Co5Pd3 (Pm), +0.5% biaxial strain in the (100) plane; GGA-PBEsol; density of states within about 0.2 eV of the Fermi level: 0.891 states/eV per atom; spin polarisation near the Fermi level: -63.47 %; largest spin moment on one atom: 1.826 μB; energy relative to the unstrained cell: 0.729 meV/atom; mean in-plane stress, positive in tension: 1.860 GPa
rock-salt SiC (Fm-3m); WC; density of states within about 0.2 eV of the Fermi level: 0.160 states/eV per atom; mean Fermi velocity: 5.039 10⁵ m/s; shear modulus (Hill average): 211.9 GPa; Young's modulus (Hill average): 493.1 GPa; vs measured: SiC (phase not stated): shear modulus 200 GPa (ceramic); SiC (α, hexagonal, P63mc): Young's modulus 480 GPa
VMoSi₄ (Cmmm); r²SCAN; density of states within about 0.2 eV of the Fermi level: 0.330 states/eV per atom
Al₂Ru (Fm3̄m); PBEsol+SOC; density of states within about 0.2 eV of the Fermi level: 0.402 states/eV per atom; mean Fermi velocity: 7.737 10⁵ m/s